{"formula": "Ag4Zr5", "sg": "#139", "xc": "r2SCAN, from the optical spectrum", "intraband plasma frequency [eV]": 3.98}